Computed values

[SevenNet-l3i5 (machine-learned potential)] BaZnGa (P-6m2): frequency of the lowest Γ-point optical mode (negative values denote imaginary frequencies) = 69.17 cm^-1